Computed values

r²SCAN gives the (111) surface of Cs2NaGdI6 (Fm-3m) a surface energy of 0.14 J/m2. r²SCAN predicts that Ge2Se3 (No. 166) has a density of 5.53 g/cm³, an energy above competing phases of 109 meV/atom, a cohesive energy of 3.24 eV/atom and a states at Fermi level of 0.47 per eV per atom. PBEsol predicts that La3AuSi3 (No. 44) has a bulk modulus of 76 GPa. r²SCAN predicts that a (1 0 0)-oriented surface of Zr3AsTe3 (No. 11) has a surface energy of 0.34 J/m2. r²SCAN gives a (1 0 -1)-oriented surface of Ca2TaMoO6 (No. 11) a surface energy of 1.38 J/m2. r²SCAN gives La2Co2Ag (Cmmm) a net moment of 0.00 μB/atom. r²SCAN gives ZrNbGa (I4/mmm) a shear modulus of 48 GPa and a Young's modulus of 130 GPa. r²SCAN predicts that Hf2VAl3 (R-3m) has a density of 7.80 g/cm³, an energy above competing phases of -39 meV/atom, a cohesive energy of 5.18 eV/atom and a states at Fermi level of 0.26 per eV per atom. r²SCAN gives Sm2BiO2 (I4/mmm) a volume of 21.5 Å³/atom. r²SCAN gives ThGeTe (No. 139) a volume of 27.4 Å³/atom. r²SCAN predicts that Sc2Mn3Si (No. 194) has a density of 4.86 g/cm³, an energy above competing phases of 39 meV/atom, a cohesive energy of 4.11 eV/atom and a states at Fermi level of 0.73 per eV per atom. the study of a defect (r2SCAN, against HSE06's band edges) gives interstitial Cu in 8H-SiC (P63mc) a defect's formation energy in mid-gap, under the growth that favours it of 4.49 eV and an interstitial's formation energy in mid-gap, from its element of 4.49 eV.